DFT results

Within DD-PBE0, V(Mn)^0 in cubic rubidium manganese trichloride (40-atom cell) is found to have a theoretical widest gap near the Fermi level of 3.029 eV, a net spin moment of the cell of 3 μB and a largest spin moment on one atom of 4.509 μB.
A 2D sheet of platinum disulfide was studied in TASK, where its theoretical widest gap near the Fermi level equals 2.302 eV and its theoretical gap between filled and empty levels equals 2.302 eV.